First-principles data

When RbAgAu2Te2 [C2/m] is calculated with r2SCAN+rVV10, the heat of formation is -0.36 eV atom⁻¹.